| compound | space group | functional | result |
|---|---|---|---|
| AlPd2Sn4 | R-3m, #166 | r2SCAN | Al quadrupolar coupling magnitude 11.7 MHz; highest-frequency Al NQR line 3.50 MHz |
| Ag4CaLaMg2 | R-3m, #166 | r2SCAN | La quadrupolar coupling magnitude 17.9 MHz; highest-frequency La NQR line 3.84 MHz; magnesium electric field gradient (Vzz) -0.06 ×10²¹ V/m²; EFG asymmetry (Mg) 0.00; Mg quadrupolar coupling magnitude 0.303 MHz; highest-frequency Mg NQR line 0.091 MHz |
| Na2Ni(C5O5)2·6H2O | P-1, #2 | r²SCAN+U+rVV10 | Ni quadrupolar coupling magnitude 18.2 MHz; highest-frequency Ni NQR line 10.1 MHz |
| Sr2NiMoO6 | P21/c | r²SCAN+U | Ni quadrupolar coupling magnitude 0.448 MHz; highest-frequency Ni NQR line 0.232 MHz; molybdenum electric field gradient (Vzz) 0.63 ×10²¹ V/m²; EFG asymmetry (Mo) 0.64; Mo quadrupolar coupling magnitude 0.335 MHz; highest-frequency Mo NQR line 0.094 MHz |
| HKO8P2Zr | P2/c, #13 | r2SCAN | H quadrupolar coupling magnitude 0.115 MHz; highest-frequency H NQR line 0.090 MHz |
| AsCHfV | P63mc, #186 | r2SCAN | V quadrupolar coupling magnitude 2.15 MHz; highest-frequency V NQR line 0.460 MHz; carbon electric field gradient (Vzz) 0.19 ×10²¹ V/m²; EFG asymmetry (C) 0.00; arsenic electric field gradient (Vzz) -7.21 ×10²¹ V/m²; EFG asymmetry (As) 0.00 |
| AlMnNi6 | P4/mmm, #123 | r2SCAN | Al quadrupolar coupling magnitude 0.396 MHz; highest-frequency Al NQR line 0.119 MHz |
| Na2O8PdS2 | P-1, #2 | r2SCAN | S quadrupolar coupling magnitude 5.11 MHz; highest-frequency S NQR line 2.77 MHz |
| Ag3Bi4MgSr2 | P-4m2, #115 | r²SCAN+rVV10 | Mg quadrupolar coupling magnitude 1.86 MHz; highest-frequency Mg NQR line 0.559 MHz |
| Br5InRb2 | I4mm, #107 | r²SCAN+rVV10 | In quadrupolar coupling magnitude 77.3 MHz; highest-frequency In NQR line 12.9 MHz |
| Fe3RuY2 | P63/mmc, #194 | r2SCAN | Ru quadrupolar coupling magnitude 67.1 MHz; highest-frequency Ru NQR line 20.1 MHz |
| PdSc2Zn | P4/mmm, #123 | r2SCAN | Pd quadrupolar coupling magnitude 51.5 MHz; highest-frequency Pd NQR line 15.5 MHz; zinc electric field gradient (Vzz) 1.03 ×10²¹ V/m²; EFG asymmetry (Zn) 0.00; Zn quadrupolar coupling magnitude 3.03 MHz; highest-frequency Zn NQR line 0.909 MHz |
| ZnB2O4 | C2/c | r2SCAN | B quadrupolar coupling magnitude 0.507 MHz; highest-frequency B NQR line 0.276 MHz |
| CaCuScSe2Te | Cmcm, #63 | r2SCAN | Cu quadrupolar coupling magnitude 10.3 MHz; highest-frequency Cu NQR line 5.17 MHz; scandium electric field gradient (Vzz) 1.27 ×10²¹ V/m²; EFG asymmetry (Sc) 0.16; Sc quadrupolar coupling magnitude 6.76 MHz; highest-frequency Sc NQR line 1.44 MHz |
| C6H6BrClKNO3S | P21/c, #14 | r²SCAN+rVV10 | N quadrupolar coupling magnitude 5.97 MHz; highest-frequency N NQR line 5.92 MHz; sulfur electric field gradient (Vzz) 1.12 ×10²¹ V/m²; EFG asymmetry (S) 0.57; S quadrupolar coupling magnitude 1.88 MHz; highest-frequency S NQR line 0.991 MHz |
| KCrSnS4 | Pm | r2SCAN | Cr quadrupolar coupling magnitude 2.04 MHz; highest-frequency Cr NQR line 1.10 MHz; tin electric field gradient (Vzz) -1.59 ×10²¹ V/m²; EFG asymmetry (Sn) 0.67 |
| Ca8In2Al | Immm | r2SCAN | Al quadrupolar coupling magnitude 4.22 MHz; highest-frequency Al NQR line 1.17 MHz |
| AlCaGaIr | C2/m, #12 | r2SCAN | Ga quadrupolar coupling magnitude 37.7 MHz; highest-frequency Ga NQR line 18.9 MHz; aluminum electric field gradient (Vzz) 3.82 ×10²¹ V/m²; EFG asymmetry (Al) 0.04; Al quadrupolar coupling magnitude 13.5 MHz; highest-frequency Al NQR line 4.06 MHz |
| BaAl3 | P63/mmc | r2SCAN | Al quadrupolar coupling magnitude 1.65 MHz; highest-frequency Al NQR line 0.480 MHz |
| BaInLiSb2 | I-4m2, #119 | r²SCAN+rVV10 | Ba quadrupolar coupling magnitude 8.43 MHz; highest-frequency Ba NQR line 4.22 MHz; indium electric field gradient (Vzz) 1.67 ×10²¹ V/m²; EFG asymmetry (In) 0.00; In quadrupolar coupling magnitude 31.3 MHz; highest-frequency In NQR line 5.21 MHz |
| Rb2HfO3 | Cmcm | r2SCAN | Hf quadrupolar coupling magnitude 1101 MHz; highest-frequency Hf NQR line 213 MHz |
| I4InRb | R3c, #161 | r²SCAN+rVV10 | In quadrupolar coupling magnitude 47.2 MHz; highest-frequency In NQR line 7.29 MHz |
| Pt2RuV | P4/mmm, #123 | r2SCAN | Ru quadrupolar coupling magnitude 35.6 MHz; highest-frequency Ru NQR line 10.7 MHz |
| CsHfNiS3 | P-1, #2 | r2SCAN | Ni quadrupolar coupling magnitude 27.9 MHz; highest-frequency Ni NQR line 14.0 MHz; hafnium electric field gradient (Vzz) -5.73 ×10²¹ V/m²; EFG asymmetry (Hf) 0.82; Hf quadrupolar coupling magnitude 467 MHz; highest-frequency Hf NQR line 92.8 MHz |
| BrCaCl2Rb | P4mm, #99 | r²SCAN+rVV10 | Ca quadrupolar coupling magnitude 1.38 MHz; highest-frequency Ca NQR line 0.296 MHz; bromine electric field gradient (Vzz) 5.99 ×10²¹ V/m²; EFG asymmetry (Br) 0.00; Br quadrupolar coupling magnitude 44.7 MHz; highest-frequency Br NQR line 22.3 MHz |
| CInNb2 | R-3m, #166 | r2SCAN | In quadrupolar coupling magnitude 442 MHz; highest-frequency In NQR line 73.7 MHz; carbon electric field gradient (Vzz) 0.18 ×10²¹ V/m²; EFG asymmetry (C) 0.00 |
| Br4LiNaSn | Imma, #74 | r²SCAN+rVV10 | Li quadrupolar coupling magnitude 0.045 MHz; highest-frequency Li NQR line 0.025 MHz; tin electric field gradient (Vzz) -3.46 ×10²¹ V/m²; EFG asymmetry (Sn) 0.07 |
| RbCaPbF7 | Cmcm | r2SCAN | Ca quadrupolar coupling magnitude 1.59 MHz; highest-frequency Ca NQR line 0.314 MHz; lead electric field gradient (Vzz) 4.69 ×10²¹ V/m²; EFG asymmetry (Pb) 0.88 |
| C5H4BrNO | Pna21, #33 | r²SCAN+rVV10 | N quadrupolar coupling magnitude 3.95 MHz; highest-frequency N NQR line 3.03 MHz; bromine electric field gradient (Vzz) 73.5 ×10²¹ V/m²; EFG asymmetry (Br) 0.13; Br quadrupolar coupling magnitude 549 MHz; highest-frequency Br NQR line 275 MHz |
| GdIO4 | Pca21, #29 | r²SCAN+rVV10 | I quadrupolar coupling magnitude 948 MHz; highest-frequency I NQR line 283 MHz |
| Ca2SbSe | C2/m, #12 | r²SCAN+rVV10 | Sb quadrupolar coupling magnitude 408 MHz; highest-frequency Sb NQR line 115 MHz; selenium electric field gradient (Vzz) -2.12 ×10²¹ V/m²; EFG asymmetry (Se) 0.27 |
| HfZrCuZn | P4mm | r2SCAN | Zr quadrupolar coupling magnitude 6.44 MHz; highest-frequency Zr NQR line 1.88 MHz; copper electric field gradient (Vzz) -1.08 ×10²¹ V/m²; EFG asymmetry (Cu) 0.01; Cu quadrupolar coupling magnitude 5.75 MHz; highest-frequency Cu NQR line 2.87 MHz |